Simulation summary

marcasite-type RuSb2, (100) in-plane biaxial strain of -0.75%
functional: PBE
min. optical phonon freq. at Γ (imag. as negative): 84.07 1/cm

HfZrS4 in P-4m2
functional: r2SCAN+D3(BJ)+SOC
min. optical phonon freq. at Γ (imag. as negative): -74.52 1/cm

Co2OS in No. 187
functional: BLYP
min. optical phonon freq. at Γ (imag. as negative): 125.9 1/cm

CdO in No. 136
functional: LDA
min. optical phonon freq. at Γ (imag. as negative): 26.00 1/cm